Computed values

## Ru(0001) slab with an ordered (2×2) overlayer of O adatoms in threefold hcp positions (¼ monolayer), surface Ru atom (bonded to H and 9 Ru, and to B of the adsorbate; 1.2 Å below the adsorbate-free surface's top heavy atom; one of 2 alike) beside reacted BH3 (split into BH2 (on O and Ru) and H (on Ru)), coverage 0.99 per nm²
r²SCAN+rVV10 results
remark: other products may be lower
bonded Ru–H distance: 1.75 angstrom
shortest Ru–Ru bond length: 2.59 angstrom
maximum Ru–Ru bond length: 2.73 angstrom
Ru(surface)-B(adsorbate) bond distance: 2.24 angstrom